DFT results

* GeBiSbTe4 in R3m: rev-vdW-DF2 lattice parameter a 4.316 Å, unit-cell parameter c 41.53 Å, density 6.796 g/cm³, mean nearest-neighbour (NN) spacing 3.011 Å